* orthorhombic BaTiO3, (001) in-plane biaxial strain of +2.4%: PBEsol maximum distance from O to its first-shell neighbors 2.035 Å, strain along the (001) plane normal -1.054 %
* VNbO4 (Pmmm, #47), (001) in-plane biaxial strain of +1%: PBE maximum distance from O to its first-shell neighbors 2.045 Å, strain along the (001) plane normal -0.483 %
* Sn3SiO8 (P2, #3), under uniaxial strain of +2% in the [100] direction: PBEsol maximum distance from O to its first-shell neighbors 2.093 Å, average lateral strain -0.679 %
* wolframite NiWO4, under uniaxial strain of -3.6% in the [001] direction: r2SCAN maximum distance from O to its first-shell neighbors 2.128 Å, average lateral strain 1.173 %
* ZrSiO4 (P2/c, #13), at 1.5 gigapascals: PBE maximum distance from O to its first-shell neighbors 1.793 Å, change in cell volume -0.923 %
* ScTaO4 (Cmc21), at 12 GPa: PBEsol maximum distance from O to its first-shell neighbors 2.156 Å, change in cell volume -9.514 %
* BaSrZr2O6 (Cmcm, #63), (001) in-plane biaxial strain of +0.8%: r2SCAN maximum distance from O to its first-shell neighbors 2.123 Å, strain along the (001) plane normal -0.522 %
* BaCaTi2O6 (Pmm2, #25), under uniaxial strain of +3% in the [010] direction: r2SCAN maximum distance from O to its first-shell neighbors 2.082 Å, average lateral strain -1.068 %
* SiGeO4 (P21/c, #14), (001) in-plane biaxial strain of +1.5%: r2SCAN maximum distance from O to its first-shell neighbors 1.917 Å, strain along the (001) plane normal -0.789 %
* SiO2 (C2/c, #15), (001) in-plane biaxial strain of -1.5%: PBE maximum distance from O to its first-shell neighbors 1.638 Å, strain along the (001) plane normal -0.103 %
* HfSnO4 (Cmmm), +4.5% shear strain between [010] and [001]: PBEsol (remark: doubtful) maximum distance from O to its first-shell neighbors 2.108 Å
* orthorhombic LaTiO3 (Pnma), +1.5% biaxial strain in the (001) plane: PBEsol maximum distance from O to its first-shell neighbors 2.016 Å, strain along the (001) plane normal -1.542 %
* TiNb2TaO8 (Pm, #6), (010) in-plane biaxial strain of +3.6%: PBE maximum distance from O to its first-shell neighbors 2.489 Å, strain along the (010) plane normal -2.027 %
* Sr3HfTi2O9 (Cmmm, #65), (001) in-plane biaxial strain of -1%: PBEsol maximum distance from O to its first-shell neighbors 2.029 Å, strain along the (001) plane normal 0.546 %
* Ga2SiO5 (Pnnm, #58): PBE maximum distance from O to its first-shell neighbors 1.910 Å
* SrTaNb2O6 (Amm2, #38), (100) in-plane biaxial strain of -1%: LDA maximum distance from O to its first-shell neighbors 2.155 Å, strain along the (100) plane normal 0.887 %
* Pb2MoO5 (C2/m), +2% uniaxial strain along [010]: r2SCAN maximum distance from O to its first-shell neighbors 2.321 Å, average lateral strain -0.567 %
* TiWO5 (Pmn21, #31), (001) in-plane biaxial strain of +0.8%: PBE maximum distance from O to its first-shell neighbors 2.018 Å, strain along the (001) plane normal -0.644 %
* orthorhombic LaTaO4, (001) in-plane biaxial strain of +1.5%: PBE maximum distance from O to its first-shell neighbors 2.077 Å, strain along the (001) plane normal -1.217 %
* TaNbO5 (C2/m, #12), at 6 gigapascals: r2SCAN maximum distance from O to its first-shell neighbors 2.157 Å, change in cell volume -2.531 %
* ZrO2 (Pca21), +2% biaxial strain in the (100) plane: PBEsol maximum distance from O to its first-shell neighbors 2.283 Å, strain along the (100) plane normal -1.393 %
* OsSnO (Pmn21, #31): PBEsol maximum distance from O to its first-shell neighbors 2.221 Å
* HfVTi2O8 (Cmmm, #65), under uniaxial strain of +1.6% in the [100] direction: PBEsol maximum distance from O to its first-shell neighbors 2.067 Å, average lateral strain -0.231 %
* Cu2HOI (Pnma): PBEsol maximum distance from O to its first-shell neighbors 0.983 Å